{"compound": "CdHfN2", "space_group": "R-3m", "system": "using the MgHfN2 cell parameters", "method": "SevenNet-l3i5 (machine-learned potential)", "lowest optical phonon at the zone centre (negative if imaginary) [cm⁻¹]": 98.99}
{"compound": "Mg2SSe", "space_group": "R-3m", "system": "-1% biaxial strain in the (0001) plane", "method": "PET-OMAD-S+D3(BJ) (machine-learned potential)", "lowest optical phonon at the zone centre (negative if imaginary) [cm⁻¹]": 149.7, "mean lattice thermal conductivity at 300 K [W/(m K)]": 8.498, "lattice thermal conductivity across the c axis at 300 K [W/(m K)]": 7.887, "lattice thermal conductivity along the c axis at 300 K [W/(m K)]": 9.722, "mean lattice thermal conductivity at 300 K with a single isotope of each element [W/(m K)]": 8.827}
{"compound": "Ba3CdO4", "space_group": "Cmmm", "method": "r2SCAN+D3(BJ)", "lowest optical phonon at the zone centre (negative if imaginary) [cm⁻¹]": -118.9, "mean electronic relative permittivity": 4.308, "long-wavelength refractive index (mean over directions)": 2.076}
{"compound": "Zr2CuAs4", "space_group": "P-4m2", "method": "GGA-PBEsol", "lowest optical phonon at the zone centre (negative if imaginary) [cm⁻¹]": 83.93}
{"compound": "CaAuAlSi2", "space_group": "I-4m2", "method": "HSE12s", "lowest optical phonon at the zone centre (negative if imaginary) [cm⁻¹]": -129.4}
{"compound": "Hf5Mg", "space_group": "P4/mmm", "method": "HSE", "lowest optical phonon at the zone centre (negative if imaginary) [cm⁻¹]": 56.42}
{"compound": "Ni3Ge", "space_group": "P63/mmc", "system": "under uniaxial strain of +1.2% in the [1-100] direction", "method": "r²SCAN", "lowest optical phonon at the zone centre (negative if imaginary) [cm⁻¹]": 40.13}
{"compound": "Pd2Ni4ZnCd5", "space_group": "I4/mmm", "system": "P = 1.5 GPa", "method": "GGA-PBEsol", "lowest optical phonon at the zone centre (negative if imaginary) [cm⁻¹]": 76.24}
{"compound": "Li2GeSe3", "space_group": "Imm2", "system": "(001) in-plane biaxial strain of -1%", "method": "PET-MAD-S 1.6+D3(BJ) (machine-learned potential)", "lowest optical phonon at the zone centre (negative if imaginary) [cm⁻¹]": 47.77}
{"compound": "CsAlSi", "space_group": "P63/mmc", "method": "GGA-PBEsol", "lowest optical phonon at the zone centre (negative if imaginary) [cm⁻¹]": 37.61}
{"compound": "SnSTe", "space_group": "P63mc", "system": "uniaxial strain ∥ [1-100]: +2%, transverse dimensions constant", "method": "HSE06+D3(BJ)", "lowest optical phonon at the zone centre (negative if imaginary) [cm⁻¹]": 30.00}
{"compound": "Mg2PtAg", "space_group": "Pmmm", "method": "GGA-PBEsol", "lowest optical phonon at the zone centre (negative if imaginary) [cm⁻¹]": 91.27}
{"compound": "ZrAuAl", "space_group": "P63mc", "method": "PET-OMat-S (machine-learned potential)", "lowest optical phonon at the zone centre (negative if imaginary) [cm⁻¹]": 85.06}
{"compound": "Pd3PtAg2S6", "space_group": "P-3m1", "method": "WC", "lowest optical phonon at the zone centre (negative if imaginary) [cm⁻¹]": 65.27}
{"compound": "CoPt4Ni", "space_group": "P4/mmm", "method": "MACE-MPA-0 (machine-learned potential)", "lowest optical phonon at the zone centre (negative if imaginary) [cm⁻¹]": 63.86}
{"compound": "La3YO", "space_group": "Pm-3m", "system": "P = 0.5 GPa", "method": "HSE12s", "lowest optical phonon at the zone centre (negative if imaginary) [cm⁻¹]": 97.85}
{"compound": "TaNb3AsP3", "space_group": "Pmm2", "method": "r²SCAN", "lowest optical phonon at the zone centre (negative if imaginary) [cm⁻¹]": 84.35}
{"compound": "Ta2Pb", "space_group": "I4/mmm", "method": "HSEsol", "lowest optical phonon at the zone centre (negative if imaginary) [cm⁻¹]": 126.9}
{"compound": "Sn2Si3C4Ge", "space_group": "P3m1", "system": "under uniaxial strain of -0.5% in the [11-20] direction", "method": "PET-MAD-S 1.6 (machine-learned potential)", "lowest optical phonon at the zone centre (negative if imaginary) [cm⁻¹]": 75.99}
{"compound": "Li2BaCaP2", "space_group": "P-3m1", "method": "r²SCAN", "lowest optical phonon at the zone centre (negative if imaginary) [cm⁻¹]": 82.82}
{"compound": "Zr3TiS8", "space_group": "R-3m", "system": "P = 8 GPa", "method": "r2SCAN+D3(BJ)", "lowest optical phonon at the zone centre (negative if imaginary) [cm⁻¹]": 48.04}
{"compound": "Zr2Cu3Si", "space_group": "R-3m", "method": "PET-OMat-S (machine-learned potential)", "lowest optical phonon at the zone centre (negative if imaginary) [cm⁻¹]": 113.6}
{"compound": "δ1-molybdenum mononitride", "method": "PET-OMat-S (machine-learned potential)", "lowest optical phonon at the zone centre (negative if imaginary) [cm⁻¹]": 379.3}
{"compound": "TaAu5", "space_group": "C2/m", "method": "r²SCAN", "lowest optical phonon at the zone centre (negative if imaginary) [cm⁻¹]": 52.78}
{"compound": "Ga4AsSb3", "space_group": "I-42m", "method": "HSE", "lowest optical phonon at the zone centre (negative if imaginary) [cm⁻¹]": 63.94}
{"compound": "HfTiCu", "space_group": "I4mm", "system": "-3% uniaxial strain along [100]", "method": "GGA-PBEsol", "lowest optical phonon at the zone centre (negative if imaginary) [cm⁻¹]": 139.2}
{"compound": "Pb2S3", "space_group": "C2/m", "method": "rVV10", "lowest optical phonon at the zone centre (negative if imaginary) [cm⁻¹]": 28.37}
{"compound": "GaSc2AlN4", "space_group": "Pmmm", "method": "HSE", "lowest optical phonon at the zone centre (negative if imaginary) [cm⁻¹]": 57.38}
{"compound": "Ti2W", "space_group": "I4/mmm", "system": "-1.5% biaxial strain in the (001) plane", "method": "HSE", "lowest optical phonon at the zone centre (negative if imaginary) [cm⁻¹]": 176.9}
{"compound": "CdZnIn4O8", "space_group": "R3m", "system": "biaxially strained by +1.6% in the (0001) plane, cell otherwise fixed", "method": "r²SCAN", "lowest optical phonon at the zone centre (negative if imaginary) [cm⁻¹]": 75.80}
{"compound": "Y3Fe2Hg", "space_group": "P4/mmm", "method": "GGA-PBEsol", "remark": "not the ground state", "lowest optical phonon at the zone centre (negative if imaginary) [cm⁻¹]": 49.89}
{"compound": "Na2PH", "space_group": "I4mm", "method": "PET-OMAD-S (machine-learned potential)", "lowest optical phonon at the zone centre (negative if imaginary) [cm⁻¹]": 118.5}